Computed values

When the Cl interstitial (Cl_i) in dinickel boride (I4/mcm) is calculated with r2SCAN, the change in cell volume induced by one extra chlorine atom is 25.6 Å3 and the total magnetic moment of the cell with one extra Cl atom relative to the pristine cell is 0.00 μ_B.

When Al3IrZr2 (P63/mmc) is calculated with PBEsol, the formation energy is -0.8 eV atom⁻¹.

When the Al interstitial (Al_i) in Mn5GeSi2 (Amm2) is calculated with r2SCAN (remark: with one Si atom pushed out of its site, with the framework broken), the binding energy of an extra aluminum atom to the host lattice is -1.41 eV.

When TaHf3O (Pm-3m) is calculated with r2SCAN, the bulk modulus B is 169 GPa.